Simulation summary

α-cristobalite SiO2(101) with 4.9 single silanols per nm², band of the rock of CH3 bonded to C (the 2nd highest in wavenumber of 5 such; 2 modes per cell) at the reacting site after the step O-HfCl3* + tBuOH → O-HfCl2(OtBu)* + HCl (earlier: HfCl4 binds at O-H and loses Cl as HCl), 1.6 nm² cell; DFT (PBEsol) (remark: not checked against measurements; the product may have lower forms; rough, from few k-points); total in-plane IR intensity per cell (both components added): 30 km/mol